Simulation summary

Q: What does harmonic transition-state theory on rev-vdW-DF2 give for the reaction RhCp(CO)2* → RhCp(CO)* + CO* on Rh(211) precovered with 11.2 H per nm² (1.78 nm² cell) (remark: this method missed its lab check on clean surfaces' barriers; an adsorbate's ring lies on the surface, and has nearly left its metal; may be too fast, as any rise to the separated fragments isn't counted)?
A: The lg(k_fwd/s⁻¹) at 200 °C is 10.9, the lg(k_fwd/s⁻¹) at 300 °C is 11.3 and the lg(k_fwd/s⁻¹) at 400 °C is 11.6.

Task: estimate the harmonic transition-state theory on r²SCAN+rVV10//rev-vdW-DF2 result for the elementary step Ru(CH3C(CH2)CH3)Cl3* → RuCl3* + CH3C(CH2)CH3* over Al–Ru-terminated RuAl(110) (remark: the same calculation in rev-vdW-DF2 missed its lab check on barriers; the barrier may be far too high, as the path may not begin at the reactant's lowest pose; the slab's lower magnetic state isn't used).
Answer: lg(k_fwd/s⁻¹) at 200 °C 8.5, lg(k_fwd/s⁻¹) at 300 °C 9.4, lg(k_fwd/s⁻¹) at 400 °C 10.1 and lg(k_rev/s⁻¹) at 300 °C, site-normalised, unit coverages 9.6

Q: What does harmonic transition-state theory on r²SCAN+rVV10//rev-vdW-DF2 give for the reaction Ni(CH2CHCH2)(Cp)* → Ni(Cp)* + CH2CHCH2* on Ni/Si-terminated NiSi(111) precovered with 1.9 (Cp) per nm² (1.54 nm² cell) (remark: the same calculation in rev-vdW-DF2 missed its lab check on clean surfaces' barriers; DFT didn't follow the whole path; may be too fast, as any rise to the separated fragments isn't counted)?
A: The lg(k_fwd/s⁻¹) at 200 °C is 9.3, the lg(k_fwd/s⁻¹) at 300 °C is 10.0, the lg(k_fwd/s⁻¹) at 400 °C is 10.5 and the log10 of the reactive uptake coefficient at 300 °C, excluding site blocking by the layer is 0.0.

Q: What does harmonic transition-state theory on RPBE//rev-vdW-DF2 give for decomposition of adsorbed Ir(CH2CHCH2)(CO)3 to adsorbed Ir(CO)3 and adsorbed CH2CHCH2 on Ir(211) with 5.5 preadsorbed H atoms per nm² (1.82 nm² cell) (remark: an adsorbed state may be short-lived; it may split as it lands; the barrier may be far too high, as the path may not begin at the reactant's lowest pose; may be too fast, as any rise to the separated fragments isn't counted)?
A: The lg(k_fwd/s⁻¹) at 200 °C is 3.2, the lg(k_fwd/s⁻¹) at 300 °C is 4.8 and the lg(k_fwd/s⁻¹) at 400 °C is 5.9.

Task: estimate the harmonic transition-state theory on optB88-vdW//rev-vdW-DF2 result for bond cleavage in Ti(CH3)Cl3* giving Ti(CH2)Cl3* + H* on Si-terminated C54-TiSi2(111) after preadsorption of 5.9 I atoms nm⁻² (1.36 nm² cell) (remark: the same calculation in rev-vdW-DF2 missed its lab check on clean surfaces' barriers; an adsorbed state may be short-lived; the layer has a lower arrangement that the search missed; the surface itself rearranges; may be too fast, as any rise to the separated fragments isn't counted).
Answer: lg(k_fwd/s⁻¹) at 200 °C -7.4, lg(k_fwd/s⁻¹) at 300 °C -4.1 and lg(k_fwd/s⁻¹) at 400 °C -1.7

Task: estimate the harmonic transition-state theory on r²SCAN+rVV10//rev-vdW-DF2 result for Al(CH3)I2* → Al(CH3)I* + I*, Al/Cu-terminated θ-CuAl2(101) (remark: the same calculation in rev-vdW-DF2 missed its lab check on barriers; the saddle has no imaginary mode on a rigid slab; the saddle is mainly another motion than the bond's breaking).
Answer: lg(k_fwd/s⁻¹) at 200 °C 12.2, lg(k_fwd/s⁻¹) at 300 °C 12.2, lg(k_fwd/s⁻¹) at 400 °C 12.2, lg(k_rev/s⁻¹) at 300 °C, site-normalised, unit coverages 9.7 and log10 of the reactive sticking probability at 300 °C 0.0

Q: What does harmonic transition-state theory on rev-vdW-DF2 give for the reaction Al(CH3)2Cl* + CuI* → Al(CH3)2ClI* + Cu* on Al/Cu-terminated η2-CuAl(001) (axes b < c < a) (remark: this method missed its lab check on barriers; no saddle was found on the path; further bonds break past the saddle)?
A: The log10 of the forward reaction rate per site in s⁻¹ at unit coverages and 200 °C is 3.7, the log10 of the forward reaction rate per site in s⁻¹ at unit coverages and 300 °C is 5.6, the log10 of the forward reaction rate per site in s⁻¹ at unit coverages and 400 °C is 7.0 and the lg(k_rev/s⁻¹) at 300 °C, site-normalised, unit coverages is 11.0.

Q: What does harmonic transition-state theory on rev-vdW-DF2 give for the reaction AlH3(N(CH3)3)* → AlH2(N(CH3)3)* + H* on Mo(110) precovered with 5.3 I per nm² (1.12 nm² cell) (remark: this method missed its lab check on clean surfaces' barriers; it may split as it lands; may be too fast, as any rise to the separated fragments isn't counted)?
A: The lg(k_fwd/s⁻¹) at 200 °C is 11.3, the lg(k_fwd/s⁻¹) at 300 °C is 11.7 and the lg(k_fwd/s⁻¹) at 400 °C is 12.0.

Task: estimate the harmonic transition-state theory on rev-vdW-DF2 result for H loss from adsorbed Si2H6 to give SiH3SiH2* and H* on the Co/Si termination of CoSi(100) after preadsorption of 3.4 CO/nm² (1.17 nm² cell) (remark: this method missed its lab check on clean surfaces' barriers; it may split as it lands; no saddle was found on the path).
Answer: lg(k_fwd/s⁻¹) at 200 °C 13.0, lg(k_fwd/s⁻¹) at 300 °C 13.1 and lg(k_fwd/s⁻¹) at 400 °C 13.1

Q: What does harmonic transition-state theory on optB88-vdW//rev-vdW-DF2 give for SiHCl3* dissociation to SiHCl2* + Cl* on the (112) face of Si-terminated tetragonal WSi2 carrying 4.0 N(CH3)2 per nm² (1.24 nm² cell) (remark: the same calculation in rev-vdW-DF2 missed its lab check on clean surfaces' barriers; the barrier may be too low, as DFT didn't follow the whole path)?
A: The lg(k_fwd/s⁻¹) at 200 °C is 3.1, the lg(k_fwd/s⁻¹) at 300 °C is 4.9, the lg(k_fwd/s⁻¹) at 400 °C is 6.1, the lg(k_rev/s⁻¹) at 300 °C, site-normalised, unit coverages is -0.2 and the log10 of the reactive uptake coefficient at 300 °C, excluding site blocking by the layer is -6.9.

Q: What does harmonic transition-state theory on RPBE//rev-vdW-DF2 give for the reaction Al(CH3CH(CH2)CH3)(EtCp)* → Al(CH3CH(CH2)CH3)* + (EtCp)* on Al-terminated NiAl(100) (remark: an adsorbate's ring lies on the surface, and has nearly left its metal; no saddle, as the path falls straight to the products)?
A: The lg(k_fwd/s⁻¹) at 200 °C is 12.0, the lg(k_fwd/s⁻¹) at 300 °C is 12.2 and the lg(k_fwd/s⁻¹) at 400 °C is 12.4.

Q: What does harmonic transition-state theory on RPBE//rev-vdW-DF2 give for CH3NCH(ads) → CH2NCH(ads) + H(ads) on Si-terminated IrSi(011), axes b < a < c, at an Si precoverage of 7.6 nm⁻² (1.57 nm² cell) (remark: the surface itself rearranges)?
A: The lg(k_fwd/s⁻¹) at 200 °C is 0.8, the lg(k_fwd/s⁻¹) at 300 °C is 2.8, the lg(k_fwd/s⁻¹) at 400 °C is 4.1 and the lg(k_rev/s⁻¹) at 300 °C, site-normalised, unit coverages is 5.8.

Task: estimate the harmonic transition-state theory on rev-vdW-DF2 result for the decomposition of surface-bound HCOOH to surface-bound CHOH and O on Ru(0001) with 2.9 coadsorbed CH2CHCH2 per nm² (1.02 nm² cell) (remark: this method missed its lab check on clean surfaces' barriers).
Answer: lg(k_fwd/s⁻¹) at 200 °C 5.7, lg(k_fwd/s⁻¹) at 300 °C 6.8 and lg(k_fwd/s⁻¹) at 400 °C 7.7

Task: estimate the harmonic transition-state theory on optB88-vdW//rev-vdW-DF2 result for the reaction CH3C(CH2)(CH3)N* → CH3C(CH2)CH3* + N* on Si-terminated Mo3Si(110) precovered with 14.8 Si per nm² (1.35 nm² cell) (remark: the same calculation in rev-vdW-DF2 missed its lab check on clean surfaces' barriers; the surface itself rearranges; an adsorbed state may be short-lived; the layer has a lower arrangement that the search missed; the layer rearranges into a lower form than its reference; the barrier may be too low, as DFT didn't follow the whole path).
Answer: lg(k_fwd/s⁻¹) at 200 °C 5.2, lg(k_fwd/s⁻¹) at 300 °C 6.9 and lg(k_fwd/s⁻¹) at 400 °C 8.0

Task: estimate the harmonic transition-state theory on RPBE//rev-vdW-DF2 result for H loss from SiH4* to give SiH3* and H* on the Si-terminated (10-12) facet of TaSi2 already carrying 17.7 Ta adatoms per nm² (1.53 nm² cell) (remark: an adsorbed state may be short-lived; it may split as it lands; the layer has a lower arrangement that the search missed).
Answer: lg(k_fwd/s⁻¹) at 200 °C 12.4, lg(k_fwd/s⁻¹) at 300 °C 12.5 and lg(k_fwd/s⁻¹) at 400 °C 12.6

Q: What does harmonic transition-state theory on rev-vdW-DF2 give for the reaction AlH(EtCp)* → Al(EtCp)* + H* on Al/Ir-terminated IrAl(110) (remark: this method missed its lab check on barriers; an adsorbate's ring lies on the surface, and has nearly left its metal; DFT didn't follow the whole path)?
A: The lg(k_fwd/s⁻¹) at 200 °C is 6.2, the lg(k_fwd/s⁻¹) at 300 °C is 7.3 and the lg(k_fwd/s⁻¹) at 400 °C is 8.2.

Q: What does harmonic transition-state theory on RPBE//rev-vdW-DF2 give for the reaction Hf(cyclo[CCHCHCHCH])(NH)Cl* → Hf(cyclo[CCHCHCHCH])(NH)* + Cl* on Hf/N-terminated HfN(100)?
A: The lg(k_fwd/s⁻¹) at 200 °C is 3.5, the lg(k_fwd/s⁻¹) at 300 °C is 5.2, the lg(k_fwd/s⁻¹) at 400 °C is 6.3 and the lg(k_rev/s⁻¹) at 300 °C, site-normalised, unit coverages is 7.0.

Q: What does harmonic transition-state theory on r²SCAN+rVV10//rev-vdW-DF2 give for the reaction CO* → C* + O* on Si-terminated HfSi(210) (axes b < c < a) (remark: the same calculation in rev-vdW-DF2 missed its lab check on barriers; the surface itself rearranges)?
A: The lg(k_fwd/s⁻¹) at 200 °C is -4.7, the lg(k_fwd/s⁻¹) at 300 °C is -1.7, the lg(k_fwd/s⁻¹) at 400 °C is 0.5, the lg(k_rev/s⁻¹) at 300 °C, site-normalised, unit coverages is -10.2 and the log10 of the reactive sticking probability at 300 °C is -5.2.

Q: What does harmonic transition-state theory on r²SCAN+rVV10//rev-vdW-DF2 give for the reaction Sc(Me-amd)Cp2* → Sc(CH3NC(CH3)NCH2)Cp2* + H* on Al/Sc-terminated Al3Sc(111) precovered with 15.3 Al per nm² (2.03 nm² cell, Me-amd: N,N'-dimethylacetamidinate) (remark: the same calculation in rev-vdW-DF2 missed its lab check on clean surfaces' barriers; the surface itself rearranges; the layer rearranges into a higher form than its reference, and a lower one may exist; only an estimate, as no saddle converged; may be too fast, as any rise to the separated fragments isn't counted)?
A: The lg(k_fwd/s⁻¹) at 200 °C is -2.6, the lg(k_fwd/s⁻¹) at 300 °C is -0.1, the lg(k_fwd/s⁻¹) at 400 °C is 1.7 and the log10 of the reactive sticking probability at 300 °C is -11.8.

Q: What does harmonic transition-state theory on rev-vdW-DF2 give for Co(tmeda)Cl2(ads) + SiI3(ads) → Co(tmeda)Cl(ads) + SiClI3(ads) on CoSi2(111) with Si termination (tmeda: tetramethylethylenediamine) (remark: this method missed its lab check on barriers; close to its periodic image, so may depend on the cell's size; the path may rise further; the barrier may be far too high, as the path may not begin at the reactant's lowest pose; only an estimate, as no saddle converged)?
A: The log10 of the forward reaction rate per site in s⁻¹ at unit coverages and 200 °C is -6.4, the log10 of the forward reaction rate per site in s⁻¹ at unit coverages and 300 °C is -3.1 and the log10 of the forward reaction rate per site in s⁻¹ at unit coverages and 400 °C is -0.7.

Task: estimate the harmonic transition-state theory on optB88-vdW//rev-vdW-DF2 result for cleavage of hydrogen from surface-bound CHNH2, with CNH2 and H both staying adsorbed, on Ni2Al3(10-11) terminated by aluminum (remark: the same calculation in rev-vdW-DF2 missed its lab check on barriers).
Answer: lg(k_fwd/s⁻¹) at 200 °C -1.2, lg(k_fwd/s⁻¹) at 300 °C 1.3, lg(k_fwd/s⁻¹) at 400 °C 3.2 and lg(k_rev/s⁻¹) at 300 °C, site-normalised, unit coverages 0.3

Task: estimate the harmonic transition-state theory on r²SCAN+rVV10//rev-vdW-DF2 result for the reaction Al(CH3)2BrCl* → Al(CH3)BrCl* + CH3* on Al-terminated D023-ZrAl3(110) (remark: the same calculation in rev-vdW-DF2 missed its lab check on barriers).
Answer: lg(k_fwd/s⁻¹) at 200 °C -0.3, lg(k_fwd/s⁻¹) at 300 °C 1.8, lg(k_fwd/s⁻¹) at 400 °C 3.3 and lg(k_rev/s⁻¹) at 300 °C, site-normalised, unit coverages -2.8

Task: estimate the harmonic transition-state theory on r²SCAN+rVV10//rev-vdW-DF2 result for the reaction Si2Cl6* → 2 SiCl3* on Ni-terminated δ-Ni2Si(100) (axes b < a < c) precovered with 13.4 Si per nm² (1.05 nm² cell) (remark: the same calculation in rev-vdW-DF2 missed its lab check on clean surfaces' barriers; a lower path, on which other bonds change too, may exist; only an estimate, as no saddle converged).
Answer: lg(k_fwd/s⁻¹) at 200 °C 2.9, lg(k_fwd/s⁻¹) at 300 °C 4.6, lg(k_fwd/s⁻¹) at 400 °C 5.8 and log10 of the reactive sticking probability at 300 °C -7.5